Bi2AlFeO6 (R3)
functional: MACE-MPA-0 (machine-learned potential)
remark: not the ground state
volume: 12.4 Å³ per atom

GePbCSn (Pmm2)
functional: PET-OMat-S (machine-learned potential)
volume: 24.5 Å³ per atom

ordered GaSb0.75P0.25 (P-43m), (001) plane strained biaxially by +1%
functional: PBE
volume: 27.9 Å³ per atom

Si2GeO6 (C2)
functional: PET-MAD-S 1.6 (machine-learned potential)
volume: 13.0 Å³ per atom

ZrTaNb2N4 (P-6m2), ε_[0001] = +3%, uniaxial
functional: rev-vdW-DF2
volume: 11.2 Å³ per atom

Sr2ZrRuO6 (P4/mbm)
functional: LDA
volume: 12.4 Å³ per atom

TiNbO4 (P21)
functional: MACE-MPA-0 (machine-learned potential)
volume: 10.7 Å³ per atom

half-Heusler TiCoSb, ε_[110] = -2.4%, uniaxial
functional: LDA
volume: 16.0 Å³ per atom